Calculated properties

atomic H adsorbed on Al-terminated γ-TiAl(110) precovered with 7.3 I per nm², 1.37 nm² surface supercell | rev-vdW-DF2 (remark: the surface itself rearranges; the layer rearranges into a lower form than its reference; an adsorbed state may be short-lived; the search may have missed a lower arrangement of the layer; may include a further rebuilding of the surface) | shortest H-Ti distance (adsorbate H, surface Ti): 1.89 Å | shortest H-Al distance (adsorbate H, surface Al): 1.93 Å